Q: What does r²SCAN+rVV10 give for Rh2AgZn3 (space group P4/mmm)?
A: The G-modulus is 68 GPa and the E-modulus is 178 GPa.

Task: estimate the r2SCAN result for ScHf6N8 (space group Fm-3m).
Answer: G-modulus 186 GPa and E-modulus 449 GPa

Task: estimate the r²SCAN+rVV10 result for Ca2PO3N (space group Pnma).
Answer: G-modulus 49 GPa and E-modulus 128 GPa

Task: estimate the r²SCAN+rVV10 result for TiTa6Re5 (space group P4/mmm).
Answer: G-modulus 143 GPa and E-modulus 365 GPa